Within LDA, the (100) surface of MnFe3 (space group I4/mmm) (3.4 Å film) is found to have a net magnetization of 3.01 Bohr magnetons per atom.

Within PBEsol, the (110) surface of Sc2RuSn (space group P4/mmm) (6.8 Å film) is found to have a surface energy per unit area of 1.49 J/m2.

Within HISS, a silicon dopant on a germanium site (Si_Ge) (4-fold site) in ordered LaZn2Sn0.5Ge1.5 (space group C222) (1 out of 9) is found to have an electronic density of states near the Fermi level (within about 0.4 eV) of 0.289 states/eV per atom.

Within r2SCAN, Sr substituting for Ba in Ba2ScPd4Sb3 (space group C222) (1 in 6) is found to have a substitutional energy of 0.02 eV.